DFT results

With HSE, we obtain for the C interstitial near the SiO₂/4H-SiC(112̄0) interface (0.8 Å into the amorphous SiO2 from interface 1, bonded to 1 C + 1 O at charge +2, bonded to 1 C + 1 O + 1 Si at charge 0) (remark: one site in one model; a metastable level; this method missed its lab check) a transition level above valence band of 4H-SiC (+2/+1) of 1.98 eV, a transition level below conduction band of 4H-SiC (+2/+1) of 1.16 eV, a transition level above valence band of amorphous SiO2 (+2/+1) of 4.37 eV, a transition level below conduction band of amorphous SiO2 (+2/+1) of 3.10 eV, a transition level above valence band of 4H-SiC (+1/0) of 0.62 eV and a transition level below conduction band of 4H-SiC (+1/0) of 2.51 eV.